Simulation summary

ωB97M-V//ωB97X-D3(BJ) predicts that gaseous Mo(CO)5(NMe3) (name: pentacarbonyl(trimethylamine)molybdenum) has a Mo 4d character of the vertically ionized orbital of 66 %, an O 2p character of the vertically ionized orbital of 18 %, a C 2p character of the vertically ionized orbital of 13 % and a hole-orbital RMS radius (vertical ionisation) of 1.8 angstrom.